Computed values

Within r2SCAN+rVV10, 4H SiC(10-10) with an Ag(100) overlayer (remark: this method failed a lab check: work of separation) is found to have a work per unit area to separate the interface into two free surfaces of 2.11 J/m2.
Pnma PtSi(100) on I4/mmm Ba2SnO4(001) was studied in r2SCAN+rVV10 with HSE06 band edges (remark: this method failed a lab check: a barrier's change between two metals on one substrate), where its φBn equals 0.507 eV and its φBp equals 3.91 eV.
Within r2SCAN+rVV10 with HSE06 band edges, monolayer phosphorene in contact with 1T-TaSe2 (remark: this method failed a lab check: a barrier's change between two contacts, against spectra) is found to have a φBn of 1.19 eV and a φBp of 0.328 eV.
Within r2SCAN+rVV10, Ta3N5(001) with a RbErO2(10-14) overlayer is found to have a work per unit area to separate the interface into two free surfaces of 1.56 J/m2, a minimum interfacial distance of 1.96 Å and an interfacial dipole energy of -2.64 eV.